Simulation summary

crystal	space group	case	theory	remark	isotropic ¹¹⁹Sn hyperfine coupling constant A_iso [MHz]	anisotropic ¹¹⁹Sn hyperfine coupling constant b (A∥ = a + 2b) [MHz]
rutile SnO2	P42/mnm	F on O's site next to a vacancy of Sn, charge -2, spin 1/2, about C1 symmetry, nucleus: Sn with 6 O at 2.06 to 2.08 Å, 3.57 Å from the atom with the most spin	DD-PBE0 on HSE06 geometries	the isotropic part lacks core polarization	23.7	-0.85